Simulation summary

Compound; System; Method; Remark; Energy relative to the mean of the two neighbouring charge states (positive if this form is never stable) [eV]
In-Zn-O in the amorphous phase (In:Zn at. ratio 1:1); "O vacancy (charge +1; the missing O was bonded to 3 In; nearest metals In at 2.2 Å, In at 2.2 Å, In at 2.4 Å, Zn at 3.2 Å and Zn at 3.4 Å)"; DFT-HSE06; "not checked against measurements; a learned potential made the glass; it may ionize in a larger cell"; 0.75
amorphous In-Ga-Zn oxide (In:Ga:Zn = 5:1:6); "O vacancy (charge +1; the missing O was bonded to 4 In; nearest metals In at 1.7 Å, In at 2.2 Å, In at 2.3 Å, In at 2.4 Å and Zn at 3.7 Å)"; DFT-HSE06; "not checked against measurements; a learned potential made the glass; it may ionize in a larger cell"; 0.65
amorphous InGaZnO4 of low density (5.24 g/cm³); "O vacancy holding one H (charge 0; as H on metal; the missing O was bonded to 1 Ga and 2 Zn; nearest metals Ga at 1.7 Å, Zn at 1.8 Å, Zn at 1.8 Å, In at 3.1 Å and Zn at 3.5 Å)"; DFT-HSE06; "not checked against measurements; a learned potential made the glass; it may ionize in a larger cell"; 1.16
Ga-Zn-O in the amorphous phase (Ga:Zn at. ratio 5:1); "O vacancy (charge +1; the missing O was bonded to 3 Ga; nearest metals Ga at 1.7 Å, Ga at 1.9 Å, Ga at 2.1 Å, Ga at 2.8 Å and Zn at 3.1 Å)"; DFT-HSE06; "not checked against measurements; a learned potential made the glass"; 0.79
In-Ga-O in the amorphous phase (In:Ga at. ratio 2:1); "O vacancy (charge +1; the missing O was bonded to 1 In and 2 Ga; nearest metals Ga at 2.0 Å, In at 2.1 Å, Ga at 2.6 Å, Ga at 2.9 Å and In at 3.6 Å)"; DFT-HSE06; "not checked against measurements; a learned potential made the glass; the structure isn't a minimum in HSE06; it may ionize in a larger cell"; 0.28
amorphous form of Ga₂O₃; "O vacancy (charge +1; the missing O was bonded to 4 Ga; nearest metals Ga at 1.8 Å, Ga at 2.2 Å, Ga at 2.2 Å, Ga at 2.3 Å and Ga at 3.4 Å)"; DFT-HSE06; "not checked against measurements; a learned potential made the glass"; 0.28
amorphous In2O3; "O vacancy (charge +1; the missing O was bonded to 4 In; nearest metals In at 2.0 Å, In at 2.3 Å, In at 2.4 Å, In at 2.8 Å and In at 4.0 Å)"; DFT-HSE06; "not checked against measurements; a learned potential made the glass; it may ionize in a larger cell"; 1.07
amorphous InGaZnO_x (In/Ga/Zn molar ratio 2/1/3); "O vacancy holding one H (charge 0; as H on metal; the missing O was bonded to 2 In and 1 Zn; nearest metals Zn at 1.8 Å, In at 2.1 Å, In at 2.3 Å, In at 3.4 Å and Zn at 3.4 Å)"; DFT-HSE06; "not checked against measurements; a learned potential made the glass; it may ionize in a larger cell"; 1.27
Ga-Zn-O in the amorphous phase (Ga:Zn at. ratio 1:1); "O vacancy holding one H (charge 0; as H on metal; the missing O was bonded to 2 Ga and 1 Zn; nearest metals Zn at 1.8 Å, Ga at 1.9 Å, Ga at 2.1 Å, Zn at 3.4 Å and Ga at 3.5 Å)"; DFT-HSE06; "not checked against measurements; a learned potential made the glass"; 0.43
amorphous Ga-Zn oxide (Ga:Zn = 1:2); "O vacancy (charge +1; the missing O was bonded to 2 Ga and 1 Zn; nearest metals Zn at 1.8 Å, Ga at 1.9 Å, Ga at 2.3 Å, Zn at 2.8 Å and Ga at 3.4 Å)"; DFT-HSE06; "not checked against measurements; a learned potential made the glass; it may ionize in a larger cell"; 1.06
amorphous In-Ga-Zn oxide (In:Ga:Zn = 3:2:1); "O vacancy holding one H (charge 0; as H on metal; the missing O was bonded to 2 In and 1 Ga; nearest metals Ga at 1.9 Å, In at 2.0 Å, In at 2.3 Å, Ga at 3.3 Å and Zn at 3.4 Å)"; DFT-HSE06; "not checked against measurements; a learned potential made the glass; it may ionize in a larger cell"; 1.21
amorphous InGaZnO_x (In/Ga/Zn molar ratio 1/3/6); "O vacancy (charge +1; the missing O was bonded to 2 Ga and 1 Zn; nearest metals Ga at 1.6 Å, Ga at 1.8 Å, Zn at 2.5 Å, Ga at 3.4 Å and Zn at 3.5 Å)"; DFT-HSE06; "not checked against measurements; a learned potential made the glass"; 1.00
amorphous InGaZnO_x (In/Ga/Zn molar ratio 2/1/1); "O vacancy (charge +1; the missing O was bonded to 3 In; nearest metals In at 1.8 Å, In at 2.1 Å, In at 2.3 Å, In at 3.1 Å and Ga at 3.3 Å)"; DFT-HSE06; "not checked against measurements; a learned potential made the glass; it may ionize in a larger cell"; 0.30
In-Zn-O in the amorphous phase (In:Zn at. ratio 1:5); "O vacancy (charge +1; the missing O was bonded to 2 In and 2 Zn; nearest metals In at 2.0 Å, Zn at 2.1 Å, In at 2.5 Å, Zn at 2.6 Å and Zn at 3.4 Å)"; DFT-HSE06; "not checked against measurements; a learned potential made the glass; it may ionize in a larger cell"; 0.46
Ga-Zn-O in the amorphous phase (Ga:Zn at. ratio 1:5); "O vacancy (charge +1; the missing O was bonded to 1 Ga and 3 Zn; nearest metals Ga at 1.5 Å, Zn at 1.9 Å, Zn at 2.2 Å, Zn at 2.3 Å and Zn at 3.4 Å)"; DFT-HSE06; "not checked against measurements; a learned potential made the glass"; 0.65
amorphous InGaZnO_x (In/Ga/Zn molar ratio 2/3/1); "O vacancy (charge +1; the missing O was bonded to 1 In, 1 Ga and 2 Zn; nearest metals Zn at 1.9 Å, Zn at 1.9 Å, Ga at 2.0 Å, In at 2.4 Å and In at 3.3 Å)"; DFT-HSE06; "not checked against measurements; a learned potential made the glass; the structure isn't a minimum in HSE06"; 0.85
In-Zn-O in the amorphous phase (In:Zn at. ratio 2:1); "O vacancy holding one H (charge 0; as H on metal; the missing O was bonded to 3 In; nearest metals In at 1.7 Å, Zn at 2.4 Å, In at 2.5 Å, Zn at 2.5 Å and Zn at 3.2 Å)"; DFT-HSE06; "not checked against measurements; a learned potential made the glass; the structure isn't a minimum in HSE06; it may ionize in a larger cell"; 0.90
amorphous InGaZnO_x (In/Ga/Zn molar ratio 1/3/2); "O vacancy (charge +1; the missing O was bonded to 3 Ga; nearest metals Ga at 1.7 Å, Ga at 1.7 Å, Zn at 3.1 Å, Ga at 3.3 Å and Zn at 3.3 Å)"; DFT-HSE06; "not checked against measurements; a learned potential made the glass"; 1.30
amorphous InGaZnO_x (In/Ga/Zn molar ratio 1/2/1); "O vacancy holding two H (charge +1; as H2; the missing O was bonded to 2 In, 1 Ga and 1 Zn; nearest metals Zn at 2.3 Å, In at 2.3 Å, In at 2.5 Å, Ga at 2.5 Å and In at 3.3 Å)"; DFT-HSE06; "not checked against measurements; a learned potential made the glass"; 1.67
amorphous In-Ga-Zn oxide (In:Ga:Zn = 2:1:2); "O vacancy holding one H (charge 0; as H on metal; the missing O was bonded to 1 In, 1 Ga and 1 Zn; nearest metals Ga at 1.8 Å, Zn at 1.9 Å, In at 2.7 Å, Zn at 3.0 Å and Zn at 3.3 Å)"; DFT-HSE06; "not checked against measurements; a learned potential made the glass; it may ionize in a larger cell"; 0.63
In-Zn-O in the amorphous phase (In:Zn at. ratio 1:3); "O vacancy (charge +1; the missing O was bonded to 2 In and 2 Zn; nearest metals Zn at 1.8 Å, In at 2.1 Å, Zn at 2.2 Å, In at 2.9 Å and Zn at 3.0 Å)"; DFT-HSE06; "not checked against measurements; a learned potential made the glass; it may ionize in a larger cell"; 0.51
In-Ga-O in the amorphous phase (In:Ga at. ratio 1:2); "O vacancy (charge +1; the missing O was bonded to 3 Ga; nearest metals Ga at 1.6 Å, Ga at 1.9 Å, Ga at 2.2 Å, In at 3.2 Å and Ga at 3.7 Å)"; DFT-HSE06; "not checked against measurements; a learned potential made the glass"; 0.53